Computed values

| Formula | Case | Functional | Remark | Intensity-weighted centroid of the harmonic frequencies [cm-1] | Harmonic frequency with H replaced by D [cm-1] |
|---|---|---|---|---|---|
| amorphous SiO₂ surface model (OH coverage = 4.1 nm⁻²) | band of the Si-O stretch of OH bonded to Si (mixed with the motion of the slab's own bonds; the lower in wavenumber of 2 such; 2 modes per cell) at the reacting site after the step O-H* + O-HfBr3* → (O)2HfBr2* + HBr (earlier: HfBr4 binds at O-H and loses Br as HBr), cell area 1.5 nm² | r2SCAN+rVV10 | such values missed their lab check in r2SCAN+rVV10; one small patch, and a learned potential made the glass; the product may have lower forms | 962 | 940 |